the reaction AlH(N(CH3)2)2* → Al(N(CH3)2)2* + H* on Al/Cu-terminated θ-CuAl2(101) was studied in RPBE//rev-vdW-DF2 (remark: this method puts whole depositions too far uphill), where its surface reaction energy ΔE, each adsorbate in its own cell equals 0.06 eV. an As vacancy with added F near the interface of Al₂O₃ on cation-terminated In₀.₅Ga₀.₅As(001) (2.0 Å into In₀.₅Ga₀.₅As from interface 1 (cation-terminated top (001) face of In₀.₅Ga₀.₅As, in contact with Al₂O₃)) was studied in TASK (remark: one site in one model; one charge is only metastable; the same calculation in HSE06 missed its lab check), where its (0/-1) charge transition level above the VBM of In₀.₅Ga₀.₅As equals 1.33 eV, its (0/-2) charge transition level above the VBM of In₀.₅Ga₀.₅As equals 1.12 eV and its (-1/-2) charge transition level above the VBM of In₀.₅Ga₀.₅As equals 0.91 eV. A C atom (in a molecule with no bond to the surface; bonded to H and 2 C; one of 3 alike) of intact adsorbed Ir(acac)3 on hydroxylated α-Al₂O₃(0001) (15.3 bridging OH/nm²) (θ = 0.73 nm⁻²) was studied in HSE06 ΔSCF on r²SCAN+rVV10 geometries (remark: its lab check passed, but had no case like this), where its binding energy Eb of the carbon 1s level with respect to the vacuum level of the surface without adsorbates (calibrated to one measured line) equals 288.78 eV. Chromium replacing indium in AlInP₂ in No. 115 was studied in DFT-r2SCAN, where its unpaired-spin count for q = +1 equals 2, its unpaired-spin count for q = 0 equals 3, its unpaired-spin count for q = -1 equals 4, its unpaired-spin count for q = -2 equals 5, its on-site magnetic moment of Cr in the +1 charge state, integrated over the PAW sphere equals 2.34 Bohr magnetons and its on-site magnetic moment of Cr in the 0 charge state, integrated over the PAW sphere equals 2.84 Bohr magnetons. Within PBEsol on HSE06 geometries, Sr on Hf's site next to W on Hf's site in monoclinic HfO2 in P21/c (charge -2, spin 1, about C1 symmetry, nucleus: Hf with 7 O at 2.04 to 2.24 Å, 3.53 Å from the atom with the most spin) (remark: hardly checked against measurements for such a metal; the isotropic part lacks core polarization) is found to have a ¹⁷⁷Hf isotropic hyperfine parameter a_iso of 4.27 MHz and a ¹⁷⁷Hf dipolar HFC A_dip (A∥ = A_iso + 2A_dip) of 0.19 MHz. Within a mean-field microkinetic model on optB88-vdW//rev-vdW-DF2 (worse than guessing on published processes), nickel thermal ALD on the Ni(111) surface by alternating NiCl₂ and H₂O pulses (doses: 10 Pa for 2 s then 100 Pa for 10 s, with 5 s purges) (remark: this model missed its lab check; growth may be false or begin too cold, as the functionals may put it too far downhill; unlimited, CVD-like growth from an endless supply of gas, with solid NiO favoured) is found to have a net GPC (Ni, 400 °C) of 0.17 atoms/nm². The band of the Si-O stretch of O bonded to Hf and Si (mixed with the Hf-O stretch of O bonded to Hf and Si; one mode per cell) at the reacting site before the step O-HfBr3* + H2S → O-HfBr2(SH)* + HBr (earlier: HfBr4 binds at O-H and loses Br as HBr) on low-cristobalite SiO₂(101) (single-silanol coverage: 4.9 nm⁻²) (cell area 1.6 nm²) was studied in rev-vdW-DF2 (remark: such values missed their lab check in r2SCAN+rVV10), where its harmonic vibrational wavenumber ν̃ equals 992 1/cm. Within DFT-HSE06, a regular Si atom (as a self-trapping site) near the interface of HfO2/SiO2 on Si(001) (2.4 Å into the amorphous SiO2 from interface 1, the upper (001) face of Si against SiO2, at a site bonded to 4 O, Fermi level at the VBM of Si) (remark: one site in one model; not checked against measurements) is found to have a formation energy from the neutral site as built, charge 0 of 0.00 eV. Within PBE0-D3(BJ)//ωB97X-D3(BJ), the product complex of the gas-phase protolysis Ti(N(CH3)2)4 + CH3CH(CH3)OH → Ti(CH3CH(CH3)O)(N(CH3)2)3 + HN(CH3)2 (multiplicity: singlet) (remark: not checked against measurements) is found to have a H − H(separated reactants) at 298 K of -99.1 kJ mol⁻¹. Within PBEsol ΔSCF on r²SCAN+rVV10 geometries, an N atom (bonded to 2 C and In, and to Ga of the surface; one of 2 alike) of intact adsorbed In(NMe2)3 on amorphous InGaZnO4 with 6.9 OH per nm² (coverage 0.86 per nm²) (remark: its lab check passed, but had no case like this; one small patch, and a learned potential made the glass; the surface is metastable, as it has a lower form) is found to have a binding energy Eb of the nitrogen 1s level with respect to the vacuum level of the surface without adsorbates (calibrated to one measured line) of 403.99 eV. Within PBEsol ΔSCF on r²SCAN+rVV10 geometries, a surface Zn atom (bonded to 4 O; 1.3 Å below the adsorbate-free surface's top heavy atom; one of 2 alike) beside intact adsorbed N2H4 on hydroxylated wurtzite ZnO(0001) (5.6 bridging OH/nm²) (θ = 0.92 nm⁻²) (remark: the slab has an unscreened polarization field; the slab's own field lowers the top's lines by roughly 0.2 eV against the substrate's; a bond of the surface opens) is found to have a Zn 2p3/2 binding energy shift relative to the substrate peak of 0.46 eV. An In atom (bonded to 5 O; 3.93 Å from the defect) at an O vacancy with one H 3.6 Å away (charge -1; as H on metal; the missing O was bonded to 3 In and 1 Ga; the metals nearest to the vacant site are Ga at 1.3 Å, In at 1.7 Å, In at 2.6 Å, In at 2.6 Å and In at 3.7 Å) in amorphous indium-gallium oxide (3:1 In:Ga) was studied in DFT-r2SCAN (remark: not checked against measurements; a learned potential made the glass; metals trap two of the electrons, and in HSE06 such forms are almost never as stable as charge +1; without the cell's charged background, about 0.2 eV higher per unit of positive charge; with the core hole its sign may differ), where its initial-state In 1s core-level binding energy shift relative to the In average in the defect-free film equals 0.18 eV and its initial-state chemical shift of the In 1s XPS binding energy from the same atom's defect-free value equals 0.01 eV. Within DFT-r2SCAN, Al₂Pt in No. 225 (CaF2-type, under uniaxial tensile stress along [221]) (remark: past the first instability in r2SCAN) is found to have a min. phonon freq. (12.5% tensile strain, small-supercell q-points, excl. Γ acoustic modes, imaginary if < 0) of -0.75 THz, a min. phonon freq. (15% tensile strain, small-supercell q-points, excl. Γ acoustic modes, imaginary if < 0) of -1.46 THz, a min. phonon freq. (17.5% tensile strain, small-supercell q-points, excl. Γ acoustic modes, imaginary if < 0) of -1.86 THz and a min. phonon freq. (25% tensile strain, small-supercell q-points, excl. Γ acoustic modes, imaginary if < 0) of -3.03 THz. Li solute in TiB₂ in No. 191 (chemical potentials bounded by the elemental phases or spontaneous vacancy formation, competing compounds not considered) was studied in DFT-r2SCAN (remark: this method missed its lab check; may not be converged with the cell's size; this route is in doubt), where its equilibrium activation energy for diffusion by the Ti vacancy mechanism, relative to its most stable site (Ti-rich limit) equals 10.62 eV and its equilibrium activation energy Q for diffusion via Ti vacancies in the B-rich limit, measured from its lowest-energy site equals 7.26 eV. Within harmonic transition-state theory on r²SCAN+rVV10//rev-vdW-DF2, Ru(CO)₅(a) → Ru(CO)₄(a) + CO(a) on Al-terminated RuAl(100) with 6.2 adsorbed CH₃ per nm² (surface cell area 1.61 nm²) (remark: the same calculation in rev-vdW-DF2 missed its lab check on clean surfaces' barriers; may be too fast, as any rise to the separated fragments isn't counted) is found to have a log10 of the forward rate coefficient in s⁻¹ at 200 °C of 2.9, a log10 of the forward rate coefficient in s⁻¹ at 300 °C of 4.7, a log10 of the forward rate coefficient in s⁻¹ at 400 °C of 5.9 and a log10 of the reactive uptake coefficient at 300 °C, excluding site blocking by the layer of -6.8. A Ga atom (bonded to 4 O; 3.45 Å from the defect) at an O vacancy holding one H (charge +1; as H on metal; the missing O was bonded to 1 In and 2 Ga; nearest metals Ga at 1.9 Å, In at 2.2 Å, Ga at 2.3 Å, Ga at 3.1 Å and Ga at 3.7 Å) in amorphous indium-gallium oxide (1:2 In:Ga) was studied in DFT-r2SCAN (remark: not checked against measurements; a learned potential made the glass; without the cell's charged background, about 0.2 eV higher per unit of positive charge; with the core hole its sign may differ), where its initial-state Ga 1s core-level binding energy shift relative to the Ga average in the defect-free film equals 0.40 eV and its initial-state chemical shift of the Ga 1s XPS binding energy from the same atom's defect-free value equals 0.04 eV.